Simulation summary

barium aluminum tin oxide BaAl2SnO6 (P4/mmm), pressure: 1.5 GPa by DFT (PBEsol) => volume 10.6 Å³ per atom